A (001) film of NiGe (about 9 Å thick, with Al for the outermost Ge) was studied in r2SCAN meta-GGA, where its work function Φ equals 4.04 eV. The (110) surface of LuReNiAl [F-43m] (4.4 Å film) was studied in DFT (PBEsol), where its work function Φ equals 3.13 eV. A (110)-oriented film of AuIn₂ (around 9 Å in thickness) was studied in WC, where its work function Φ equals 4.29 eV. A two-dimensional structure of HfVS₄ [P2/m] (number of layers: 1) was studied in DFT-LDA, where its work function Φ equals 5.97 eV. When TaN (phase not stated) is measured, the work function is 4.3 eV (film, approximate, gate metal). Within DFT (PBE), the (101̄0) epsilon-TaN surface [P6̄2m] (7.6 Å thick film) is found to have a work function Φ of 4.30 eV. In experiments on NiSi (Pnma), the work function is 4.82 eV. Within r2SCAN meta-GGA, the (001) B20 NiSi surface [P2₁3] (6.7 Å thick film) is found to have a work function Φ of 4.68 eV. Within RPBE, a (0001)-oriented film of FeCo₂ (slab thickness ca. 12 Å, Miller indices {111} in the underlying cubic lattice, Pt substitution at the outermost Co positions) is found to have a work function Φ of 4.93 eV. The (10-10) surface of VNbC2 [R-3m] (3.5 Å film) was studied in DFT (PBE), where its work function Φ equals 3.88 eV. A (110)-oriented film of ScAg (~10 Å thick, outermost Sc replaced by La) was studied in DFT (PBE), where its work function Φ equals 2.59 eV. the (100) TaMo surface [Cmmm] (6.4 Å thick film) was studied in DFT (PBE), where its work function Φ equals 3.87 eV. Within rev-vdW-DF2, a sheet of WSTe [R3m] (2 layers) (remark: doubtful) is found to have a work function Φ of 5.75 eV. the (010) CoFe₂ surface [Cmmm] (17.6 Å thick film) was studied in DFT-LDA, where its work function Φ equals 5.21 eV.